- BiSbSe₃, 2D slab: revTPSS (remark: doubtful) E_vac − E_CBM 5.0 eV
- trigonal HgCd₂ZnO₄ (P3m1), (11-20) surface, 6.9 Å film: DFT-PBEsol E_vac − E_CBM 5.0 eV
- Pt3SSe5 (P31m), sheet, 2 layers: PBE+D3(BJ) (remark: doubtful) E_vac − E_CBM 4.7 eV
- monoclinic Pt₃S₂Se₄ (C2/m), 2D slab, 1 layer: PBE+D3(BJ) E_vac − E_CBM 4.3 eV
- CdI2-type hafnium diselenide, 2D slab, 4 layers: LDA+SOC E_vac − E_CBM 5.3 eV
- 3C-silicon carbide (F-43m), (110) surface, 4.6 Å film, hydrogen-capped: HSE06@PBE E_vac − E_CBM 2.1 eV
- Pb2SSe (R-3m), (10-10) surface, 3.7 Å film: DFT-PBE E_vac − E_CBM 3.7 eV
- InAlAsSb (P3m1), (11-20) surface, 8.7 Å film: DFT-PBEsol E_vac − E_CBM 3.9 eV
- Ta2O5 (Cmmm), (110) surface, 11.1 Å film: LAK E_vac − E_CBM 3.8 eV [expt.: Ta2O5 (phase not stated): electron affinity 3.3 eV]
- beta-Si3N4 (P63/m), (0001) surface, 4.4 Å film: PBE+D3(BJ) E_vac − E_CBM 4.6 eV [expt.: Si3N4 (amorphous): electron affinity 2 eV]
- La2Si3N4O3 (P-421m), (100) surface, 7.8 Å film: WC E_vac − E_CBM 2.2 eV
- MoPBr, 2D slab: PW91 (remark: doubtful) E_vac − E_CBM 3.3 eV
- monoclinic HZO (P2₁/m), (010) surface, 7.1 Å film: DFT-PBE E_vac − E_CBM 2.2 eV
- rhombohedral Sn₂CGe (R3m), (11-20) surface, 3.9 Å film: DFT-PBEsol E_vac − E_CBM 4.1 eV
- monoclinic GaAlO₃, (100) surface, 5.8 Å film: PBE+D3 E_vac − E_CBM 3.8 eV
- MgTa2O6 (P42/mnm), (001) surface, 9.2 Å film: DFT-PBEsol E_vac − E_CBM 5.0 eV
- rhombohedral K₄HgP₂ (R-3m), (11-20) surface, 11.2 Å film: DFT-PBEsol E_vac − E_CBM 2.1 eV
- magnesium oxide, (001) surface, 8.5 Å film: DFT-HSE06 E_vac − E_CBM 1.5 eV [expt.: MgO (Fm-3m): electron affinity 1 eV]
- Ge3SSeTe (Cm), (010) surface, 5.9 Å film: DFT-PBEsol E_vac − E_CBM 4.3 eV
- 3R-molybdenum diselenide (R3m), 2D slab, 2 layers: HSEsol (remark: doubtful) E_vac − E_CBM 3.9 eV
- In3AsSb2 (I-4m2), (100) surface, 9.0 Å film: HSE06+D3(BJ) E_vac − E_CBM 3.8 eV
- rhombohedral Sc₂OSeTe (R3m), (11-20) surface, 5.5 Å film: DFT-PBE E_vac − E_CBM 3.7 eV
- monoclinic Cd₄SSe₃ (Cm), (010) surface, 4.3 Å film: HSE06@PBE E_vac − E_CBM 3.6 eV
- W₄Te₃Se₅, 2D slab: DFT-r2SCAN (remark: doubtful) E_vac − E_CBM 3.3 eV